IrSi₃Y in No. 107, mobile electrons by r²SCAN + SOC (remark: The undoped crystal's own electrons and holes change the coefficient by 10 μV/K or more up to 10²¹ per cm³ at 300 K, up to 10²¹ at 600 K and up to 10²¹ at 900 K, and the second set's often at heavier doping and lower temperature too. Those values, of which some even have their sign reversed, hang on the overlap, and on giving electrons and holes the same relaxation time. HSE06 gives these bands no gap) -> thermoelectric power at 600 K and a carrier density of 1e+18 cm⁻³ 3 μV/K, thermoelectric power at 600 K and a carrier density of 1e+19 cm⁻³ 3 μV/K, thermoelectric power at 600 K and a carrier density of 1e+20 cm⁻³ 3 μV/K, thermoelectric power at 600 K and a carrier density of 1e+21 cm⁻³ 2 μV/K
VWSe2S2 in P-6m2 by r²SCAN+U+rVV10 and HSE06 -> elastic constant C11 189 GPa, elastic constant C12 58.8 GPa, elastic constant C13 9.2 GPa, elastic constant C33 46.3 GPa, elastic constant C44 13.0 GPa
Ag₂BaS₄Sn in No. 23 by r²SCAN + SOC (remark: The undoped crystal's own electrons and holes change the coefficient by 10 μV/K or more up to 10¹⁸ per cm³ at 900 K, and the second set's often at heavier doping and lower temperature too. Those values hang on the gap, and on giving electrons and holes the same relaxation time. r2SCAN usually makes a gap too narrow. HSE06 gives these bands a gap of 1.38 eV) -> undoped Seebeck coefficient at 600 K in the density-of-states scattering model -354 μV/K, undoped Seebeck coefficient at 900 K in the density-of-states scattering model -232 μV/K
BiTeCl in P63mc, at 300 K by r²SCAN+rVV10 -> upper cut-off frequency enclosing 50% of the integrated spectral thermal conductivity κ(ω) 30 cm-1, upper cut-off frequency enclosing 90% of the integrated spectral thermal conductivity κ(ω) 64 cm-1
KVOF4 in P21/c by r2SCAN -> maximum phonon frequency 1100 cm-1, highest Γ-point LO phonon wavenumber 1100 cm-1, average phonon frequency ⟨ω⟩ 308 cm-1, Debye temperature from the mean phonon frequency 591 K, widest gap in the phonon density of states 324 cm-1, energy of zero-point lattice vibrations 57.3 meV atom⁻¹
Ag2CdGeS4 in Pna21 by r2SCAN (remark: signs depend on the cell's orientation) -> r33^el 2.31 pm/V, r13^el -1.02 pm/V, r23^el -0.69 pm/V, r51^el -0.98 pm/V, r42^el -0.67 pm/V
MgO₈P₂Sn in No. 12 by r2SCAN -> Mg root mean square displacement (1D RMSD) at 0 K 0.055 Å, Sn root mean square displacement (1D RMSD) at 0 K 0.031 Å, P root mean square displacement (1D RMSD) at 0 K 0.038 Å, O root mean square displacement (1D RMSD) at 0 K 0.054 Å
AsSe in P-3m1 by r²SCAN+rVV10 (remark: has imaginary modes; may be too low, without LO-TO splitting) -> maximum phonon frequency 284 cm-1
NaO₈Ta₃ in No. 72, at 300 K by r2SCAN -> lattice thermal conductivity 3.1 W m⁻¹ K⁻¹, isotopically pure κph 3.1 W m⁻¹ K⁻¹, κ_lat (grain size 100 nm) 2.7 W m⁻¹ K⁻¹, lattice contribution to the thermal diffusivity 1.1 mm²/s, volumetric heat capacity at constant volume 2.81 MJ/(m³ K), heat-capacity-weighted anharmonic phonon linewidth as a percentage of frequency 3.7
B₂BaO₆Rh in No. 148 by r2SCAN (remark: without LO-TO splitting) -> maximum zone-center phonon frequency (no LO-TO splitting) 1242 cm-1
Gd₃NOSe₂ in No. 12, at 600 K by r2SCAN -> percentage ratio of third-order to harmonic forces under classical thermal sampling 21, Γ_4ph as a percentage of Γ_total for heat-carrying phonons 18, wave-like tunneling share of κL in percent 11
CsF₄Ti in No. 129 by r²SCAN+U -> heat of formation -3.56 eV atom⁻¹
Bi₂MgTe₄ in No. 166, mobile electrons by HSE06 + SOC -> thermoelectric power at 300 K and a carrier density of 1e+18 cm⁻³ -230 μV/K, thermoelectric power at 300 K and a carrier density of 1e+19 cm⁻³ -96 μV/K, thermoelectric power at 300 K and a carrier density of 1e+20 cm⁻³ -35 μV/K
BaFPt in No. 166 by HSE06 + SOC -> 600 K conductivity-to-relaxation-time ratio (undoped) 0.0085 ×10¹⁸ per Ω m s, 900 K conductivity-to-relaxation-time ratio (undoped) 0.16 ×10¹⁸ per Ω m s
HgAs2 in P-3m1 by r²SCAN + SOC (remark: The undoped crystal's own electrons and holes change the coefficient by 10 μV/K or more up to 10¹⁸ per cm³ at 300 K, up to 10¹⁹ at 600 K and up to 10²⁰ at 900 K, and the second set's often at heavier doping and lower temperature too. Those values, of which some even have their sign reversed, hang on the gap, and on giving electrons and holes the same relaxation time. r2SCAN usually makes a gap too narrow. HSE06 gives these bands a gap of 0.26 eV) -> intrinsic Seebeck coefficient at 300 K -54 μV/K, intrinsic Seebeck coefficient at 600 K -68 μV/K, intrinsic Seebeck coefficient at 900 K -78 μV/K
BiSe2 in C2/m, at 300 K by r²SCAN+rVV10 -> median heat-carrier speed in the least thermally conductive direction 0.85 km s⁻¹, median lifetime of phonons carrying heat along the worst-conducting direction 23 ps
AuCsH₃N in No. 15, mobile electrons by HSE06 + SOC -> thermoelectric power at 600 K and a carrier density of 1e+18 cm⁻³ -621 μV/K, thermoelectric power at 600 K and a carrier density of 1e+19 cm⁻³ -423 μV/K, thermoelectric power at 600 K and a carrier density of 1e+20 cm⁻³ -231 μV/K, thermoelectric power at 600 K and a carrier density of 1e+21 cm⁻³ -69 μV/K
Bi2SeS2 in Immm by r²SCAN + SOC (remark: The undoped crystal's own electrons and holes change the coefficient by 10 μV/K or more up to 10¹⁹ per cm³ at 600 K and up to 10²⁰ at 900 K, and the second set's often at heavier doping and lower temperature too. Those values, of which some even have their sign reversed, hang on the gap, and on giving electrons and holes the same relaxation time. r2SCAN usually makes a gap too narrow. HSE06 gives these bands a gap of 0.41 eV) -> intrinsic Saa(300 K) -262 μV/K, intrinsic Saa(600 K) -263 μV/K, intrinsic Saa(900 K) -217 μV/K, intrinsic Seebeck coefficient along the b axis at 300 K 89 μV/K, intrinsic Seebeck coefficient along the b axis at 600 K 75 μV/K, intrinsic Seebeck coefficient along the b axis at 900 K 41 μV/K
TeF4 in P212121 by r²SCAN+rVV10 and r²SCAN -> maximum e33 over all directions 0.19 C/m², largest longitudinal piezoelectric modulus d 8.0 pC/N, maximum piezoelectric strain constant in shear 33.2 pC/N, magnitude of the hydrostatic piezoelectric coefficient dh 0.0 pC/N, effective g33 along the optimum direction 91.5 mV m/N, highest thickness coupling coefficient k_t² 0.9 %
potassium fluoroselenite in No. 11 by r2SCAN -> cell volume per atom 18.3 Å^3/atom
zirconium(IV) sulfide in No. 166, mobile electrons by r²SCAN + SOC (remark: The undoped crystal's own electrons and holes change the coefficient by 10 μV/K or more up to 10¹⁸ per cm³ at 900 K, and the second set's often at heavier doping and lower temperature too. Those values hang on the gap, and on giving electrons and holes the same relaxation time. r2SCAN usually makes a gap too narrow. HSE06 gives these bands a gap of 1.62 eV) -> thermoelectric power at 300 K and a carrier density of 1e+18 cm⁻³ -567 μV/K, thermoelectric power at 300 K and a carrier density of 1e+19 cm⁻³ -370 μV/K, thermoelectric power at 300 K and a carrier density of 1e+20 cm⁻³ -184 μV/K, thermoelectric power at 300 K and a carrier density of 1e+21 cm⁻³ -53 μV/K
NiSi2 in Fm-3m, at 600 K by r2SCAN -> upper cut-off frequency enclosing 50% of the integrated spectral thermal conductivity κ(ω) 145 cm-1, upper cut-off frequency enclosing 90% of the integrated spectral thermal conductivity κ(ω) 300 cm-1
DyLiO₂ in No. 62, mobile electrons by r²SCAN + SOC -> thermoelectric power at 300 K and a carrier density of 1e+18 cm⁻³ -544 μV/K, thermoelectric power at 300 K and a carrier density of 1e+19 cm⁻³ -349 μV/K, thermoelectric power at 300 K and a carrier density of 1e+20 cm⁻³ -176 μV/K, thermoelectric power at 300 K and a carrier density of 1e+21 cm⁻³ -56 μV/K
rubidium carbodiimide in No. 12 by r2SCAN -> cv at 298 K 0.458 J g⁻¹ K⁻¹